Calculated properties

| crystal | symmetry | case | functional | remark | ΔE_sub [eV] |
|---|---|---|---|---|---|
| 3C-SiC | F-43m | N substituting for C, 1 in 27 | r²SCAN | - | -0.5 |
| Hf1 O6 S2 Sn1 Zr2 | Fmm2, no. 42 | Nb_Zr, 1 in 4 | GGA-PBE | doubtful: it includes the strain energy of another functional's geometry | 2.8 |
| Al1 N5 Sc2 Y2 | R3m, no. 160 | Sr_Y (site 1 of 2), 1 in 6 | PET-OMAD-S (machine-learned potential) | - | 3.5 |
| TaNbO5 | Pm | Zr substituting for Ta, 1 in 4 | GGA-PBE | doubtful | 0.7 |
| Al2 Ga1 N3 | P3m1, no. 156 | Cd_Al (site 1 of 4), 1 in 16 | r²SCAN | - | 6.2 |
| Cs2 P1 S1 Ti1 | P2/m, no. 10 | Ge_P, 1 in 5 | GGA-PBEsol | doubtful: it includes the strain energy of another functional's geometry | 0.9 |
| ordered Ge0.125Si0.875 | R3, no. 146 | Sb_Ge, 1 in 4 | r²SCAN | - | 0.7 |
| C3 Hf1 Ta2 | P-3m1, no. 164 | W_Hf, 1 in 4 | SevenNet-l3i5 (machine-learned potential) | - | 2.7 |
| ScTaB4 | Pmmm | Zr substituting for Sc, 1 in 4 | MACE-MPA-0 (machine-learned potential) | - | 0.0 |
| Cd2 Hg1 S1 Se3 Zn1 | Pm, no. 6 | As_Se (next to 1 Cd, 2 Hg and 1 Zn), 1 in 12 | WC | - | 1.5 |
| Bi2 Ge1 S2 Te2 | - | Se_S (6-fold site) in a sheet, 1 in 8 | LDA | doubtful: it includes the strain energy of another functional's geometry | 0.3 |
| NbWSSe3 | P3m1 | Bi substituting for Se (site 1 of 3), 1 in 12 | LDA | doubtful: it includes the strain energy of another functional's geometry | 1.5 |
| zinc-blende gallium phosphide | - | Te_P, 1 in 16 | GGA-PBE | doubtful: it includes the strain energy of another functional's geometry | 1.5 |
| ordered SnS1.5Se0.5 | P3m1, no. 156 | P_Se, 1 in 4 | PBEsol+D3(BJ) | doubtful: it includes the strain energy of another functional's geometry | 1.9 |
| Al2 C2 Nb3 Ti1 | P3m1, no. 156 | P_C (next to 6 Nb), 1 in 8 | LDA | doubtful | 1.7 |
| S2 Se2 Ta1 W1 | P-6m2, no. 187 | In_Ta, 1 in 4 | GGA-PBE | doubtful: it includes the strain energy of another functional's geometry | 3.9 |